Computed values

When Sn(In) in In1 P1 (minimum-energy configuration at every charge state) is calculated with DD-r²SCAN, the isotropic principal value of the elastic dipole (positive if it expands the crystal) (charge +1, Fermi level at the valence band top) is 0.7 eV.